{"compound": "single Ru atom adsorbed on Si(111) with a monolayer of Cl (one atop each top-layer Si atom)", "method": "HSE06//r²SCAN+rVV10", "remark": "the same calculation in r2SCAN+rVV10 missed its lab check on barriers; the adatom is metastable, as it's lower once it enters or rearranges the surface; it may sink or react before it hops; it lies within the top layers, so is no ordinary adatom; may depend on the cell and k-mesh; assumes that the spin changes freely along the path", "lowest hopping diffusion barrier [eV]": 0.627}